Calculated properties

According to SevenNet-l3i5 (machine-learned potential), Al1 O3 Sc1 in C2/m, monoclinic (remark: without LO-TO splitting) has a maximum zone-center phonon frequency (no LO-TO splitting) of 754 cm⁻¹.

According to MACE-MPA-0 (machine-learned potential), O4 Ti1 V1 in Pc, monoclinic (remark: without LO-TO splitting) has a maximum zone-center phonon frequency (no LO-TO splitting) of 745 cm⁻¹.

According to LDA, Bi2 Cl2 I1 P1 in Pmn2_1, orthorhombic (remark: without LO-TO splitting) has a maximum zone-center phonon frequency (no LO-TO splitting) of 316 cm⁻¹.

At the PBE level, IrNiSi2 in Pmc21 (remark: without LO-TO splitting) shows a maximum zone-center phonon frequency (no LO-TO splitting) of 421 cm⁻¹.

At the Stillinger-Weber (force field) level, ordered Cd0.5Hg0.5Se0.5Te0.5 in P3m1, trigonal (remark: without LO-TO splitting) shows a maximum zone-center phonon frequency (no LO-TO splitting) of 223 cm⁻¹.

According to MACE-MPA-0 (machine-learned potential), AuCdSn8 in C222 (remark: without LO-TO splitting) has a maximum zone-center phonon frequency (no LO-TO splitting) of 124 cm⁻¹.

According to PET-OMAD-S+D3(BJ) (machine-learned potential), ordered Cd0.6Hg0.2Zn0.2Te in Cm, monoclinic (remark: without LO-TO splitting) has a maximum zone-center phonon frequency (no LO-TO splitting) of 189 cm⁻¹.

According to PBEsol, Re1 Si4 V1 in C2/m, monoclinic (remark: without LO-TO splitting) has a maximum zone-center phonon frequency (no LO-TO splitting) of 470 cm⁻¹.

According to Stillinger-Weber (force field), Cd1 Hg1 S3 Zn1 in Cm, monoclinic (remark: without LO-TO splitting) has a maximum zone-center phonon frequency (no LO-TO splitting) of 438 cm⁻¹.

According to PBEsol, Ag1 Mg1 in R-3m, rhombohedral (remark: without LO-TO splitting) has a maximum zone-center phonon frequency (no LO-TO splitting) of 232 cm⁻¹.

According to PBE, Fe2CoAu in Pmmm (remark: without LO-TO splitting) has a maximum zone-center phonon frequency (no LO-TO splitting) of 257 cm⁻¹.

According to PET-OMAD-S (machine-learned potential), ordered Pt2Ge0.5Si0.5 in C2/m, monoclinic (remark: without LO-TO splitting) has a maximum zone-center phonon frequency (no LO-TO splitting) of 367 cm⁻¹.

According to PET-OMat-S (machine-learned potential), Co1 Cu1 Ni1 in P3m1, trigonal (remark: without LO-TO splitting) has a maximum zone-center phonon frequency (no LO-TO splitting) of 267 cm⁻¹.

At the rev-vdW-DF2 level, Hf1 Nb1 S4 in P2/m, monoclinic (remark: without LO-TO splitting) shows a maximum zone-center phonon frequency (no LO-TO splitting) of 350 cm⁻¹.

According to MACE-MPA-0 (machine-learned potential), Ge1 Si1 Ta1 Ti1 in Pmmn, orthorhombic (remark: without LO-TO splitting) has a maximum zone-center phonon frequency (no LO-TO splitting) of 372 cm⁻¹.

According to MACE-MPA-0 (machine-learned potential), As1 Cd1 Hg1 I1 in R3m, rhombohedral (remark: without LO-TO splitting) has a maximum zone-center phonon frequency (no LO-TO splitting) of 196 cm⁻¹.

At the PBEsol level, S2 Se1 Ti3 in Cm, monoclinic (remark: without LO-TO splitting) shows a maximum zone-center phonon frequency (no LO-TO splitting) of 375 cm⁻¹.

According to SevenNet-0 (machine-learned potential), N2 V1 W1 in Imm2, orthorhombic (remark: without LO-TO splitting) has a maximum zone-center phonon frequency (no LO-TO splitting) of 499 cm⁻¹.

According to PET-OMAD-S (machine-learned potential), Ru1 Se1 Te1 in Pmn2_1, orthorhombic (remark: without LO-TO splitting) has a maximum zone-center phonon frequency (no LO-TO splitting) of 251 cm⁻¹.

According to PET-OMAD-S (machine-learned potential), Ge3 Si2 Sn1 in I-4m2, tetragonal (remark: without LO-TO splitting) has a maximum zone-center phonon frequency (no LO-TO splitting) of 376 cm⁻¹.

According to MACE-MPA-0 (machine-learned potential), Cl3 Cs1 Sr1 in Cmcm, orthorhombic (remark: without LO-TO splitting) has a maximum zone-center phonon frequency (no LO-TO splitting) of 219 cm⁻¹.

According to PBEsol, Br1 P1 Sb1 Tl1 in R3m, rhombohedral (remark: without LO-TO splitting) has a maximum zone-center phonon frequency (no LO-TO splitting) of 282 cm⁻¹.

According to PBE, ordered SrHf0.5Ti0.5O3 in I4/m, tetragonal (remark: without LO-TO splitting) has a maximum zone-center phonon frequency (no LO-TO splitting) of 794 cm⁻¹.

According to PET-OMat-S (machine-learned potential), Ir1 Si2 Ti1 in P2_1/m, monoclinic (remark: without LO-TO splitting) has a maximum zone-center phonon frequency (no LO-TO splitting) of 419 cm⁻¹.

At the PET-MAD-S 1.6 (machine-learned potential) level, Ca1 Cd1 Sb2 Zn1 in P3m1, trigonal (remark: without LO-TO splitting) shows a maximum zone-center phonon frequency (no LO-TO splitting) of 171 cm⁻¹.

At the CHGNet 0.3.0 (machine-learned potential) level, La2 Ni1 O6 Sn1 in P2_1/c, monoclinic (remark: without LO-TO splitting) shows a maximum zone-center phonon frequency (no LO-TO splitting) of 575 cm⁻¹.

According to PET-MAD-S 1.6 (machine-learned potential), C1 Ga2 S1 in R3m, rhombohedral (remark: without LO-TO splitting) has a maximum zone-center phonon frequency (no LO-TO splitting) of 646 cm⁻¹.

According to LDA, a sheet of graphite (C) in P6_3/mmc, hexagonal (3 layers) (remark: without LO-TO splitting) has a maximum zone-center phonon frequency (no LO-TO splitting) of 1611 cm⁻¹.

According to PET-MAD-S 1.6 (machine-learned potential), Si4 Ti1 V1 in F222, orthorhombic (remark: without LO-TO splitting) has a maximum zone-center phonon frequency (no LO-TO splitting) of 461 cm⁻¹.

According to PBE, ordered Ta0.5Nb0.5N in P-6m2, hexagonal (remark: without LO-TO splitting) has a maximum zone-center phonon frequency (no LO-TO splitting) of 646 cm⁻¹.

According to PBE, Al2PAs in R3m (remark: without LO-TO splitting) has a maximum zone-center phonon frequency (no LO-TO splitting) of 409 cm⁻¹.

According to PET-OMat-S (machine-learned potential), ordered CdS0.2Se0.8 in Imm2, orthorhombic (remark: without LO-TO splitting) has a maximum zone-center phonon frequency (no LO-TO splitting) of 253 cm⁻¹.